First-principles data

## Ni₃(PO₄)₂ (Cmce)
r²SCAN+U results
first-step weight loss due to O₂ release: 4.4 %

## CaBi(PO₄)Cl₂ (P-1)
r²SCAN+rVV10 results
first-step weight loss due to O₂ release: 1.9 %

## Co3(AsO4)2 (R-3m)
r²SCAN+U results
first-step weight loss due to O₂ release: 4.7 %